First-principles data

At the r²SCAN level, BaMg2In4Al (R-3m, no. 166) shows a closest In–Al contact distance of 2.82 angstrom, a closest Mg–In contact distance of 3.02 angstrom and a closest Ba–In contact distance of 3.61 angstrom.
At the r²SCAN level, BeAlB (F-43m, no. 216) shows a closest Al–B contact distance of 2.14 angstrom and a closest Be–B contact distance of 2.14 angstrom.
According to r²SCAN, Ti2MnCoPt2Al2 (P-4m2, no. 115) has a closest Co–Al contact distance of 2.61 angstrom, a closest Pt–Al contact distance of 2.61 angstrom, a closest Ti–Mn contact distance of 2.61 angstrom and a closest Ti–Pt contact distance of 2.61 angstrom.
At the r²SCAN level, Cu4AgAu7 (P-1, no. 2) shows a closest Cu–Au contact distance of 2.63 angstrom and a closest Ag–Au contact distance of 2.79 angstrom.
At the r²SCAN level, Tb4IrIn (F-43m, no. 216) shows a closest Tb–Ir contact distance of 2.81 angstrom, a d_NN(In–In) of 3.19 angstrom and a closest Tb–In contact distance of 3.25 angstrom.
According to r2SCAN+U, TlIn2WF8 (C2/m, no. 12) has a closest W–F contact distance of 1.95 angstrom, a closest In–F contact distance of 2.21 angstrom and a closest Tl–F contact distance of 2.70 angstrom.
At the r²SCAN level, LaY3Pt8 (P3m1, no. 156) shows a d_NN(Pt–Pt) of 2.69 angstrom, a closest Y–Pt contact distance of 3.13 angstrom and a closest La–Pt contact distance of 3.19 angstrom.
According to r²SCAN, LaTi2Zn9 (R-3m, no. 166) has a d_NN(Zn–Zn) of 2.51 angstrom, a closest Ti–Zn contact distance of 2.85 angstrom and a closest La–Zn contact distance of 3.00 angstrom.
At the r2SCAN+rVV10 level, antiperovskite La3InO (Pm-3m) shows a closest La–O contact distance of 2.53 angstrom and a closest La–In contact distance of 3.58 angstrom.
According to r2SCAN+rVV10, RbNiNpS3 (P21/m) has a closest Ni–S contact distance of 2.25 angstrom, a closest Np–S contact distance of 2.65 angstrom and a closest Rb–S contact distance of 3.35 angstrom.
According to r²SCAN, Fe3NiP4 (Pm, no. 6) has a closest Fe–P contact distance of 2.20 angstrom and a closest Ni–P contact distance of 2.24 angstrom.
At the r²SCAN level, Y2Fe3B6 (Cmmm) shows a d_NN(B–B) of 1.75 angstrom, a closest Fe–B contact distance of 2.18 angstrom and a closest Y–B contact distance of 2.73 angstrom.